First-principles data

Crystal  Space group  Case  Method  Remark  Result
nickel antimonide  No. 216  -  DFT-r2SCAN  -  mean density of states in a window of roughly ±0.2 eV centred on EF 0.776 states/eV per atom; average vF 7.331 10⁵ m/s
gamma-CuTi-type ZrAg  -  biaxial ε∥ = -0.5%, (100) plane  DFT-r2SCAN  -  computed VBM–CBM gap 0.00 eV
CrWN2  No. 187  -  DFT-PBEsol  -  net magnetic moment μ 0.18 μ_B/atom
WHf2ZrS5Se3  No. 6  -  r²SCAN+D3(BJ)  -  average nearest-neighbor distance at the 6-coordinate Zr site 2.594 Å
W2MoTe2SSe3  -  2D sheet, -0.75% equibiaxial in-plane strain  CHGNet 0.3.0+D3(BJ) (machine-learned potential)  -  energy relative to the unstrained structure 1.020 meV per atom; avg. in-plane σ2D (tension > 0) -0.724 N/m
TaTiO4  P-421m  on the lattice of TaNbO4  DFT-PBEsol  -  net magnetic moment μ 0.06 μ_B/atom
ordered PbTe0.5S0.5  No. 123  -  MACE-MPA-0 (machine-learned potential)  -  formation energy per atom -0.25 eV per atom
MnPt3  No. 221  lattice parameters set to MnCo3 values  DFT-PBE  doubtful  average vF 4.352 10⁵ m/s